C2F4 (tetrafluoroethene) (space group P2_1/c, No. 14) / GW (G0W0@r²SCAN) / calculated band gap 8.85 eV
Sc2Ba2O5 (space group C2/m, No. 12), keeping the Sr2Sc2O5 lattice / DFT-HSE06 / calculated band gap 4.75 eV
VHf3N (space group Pm-3m, No. 221) / PBEsol+DMFT / calculated band gap 0.00 eV
Hg5MgS2Te4 (space group P3m1, No. 156), biaxially strained by +2.4% in the (0001) plane / N12-SX / calculated band gap 0.00 eV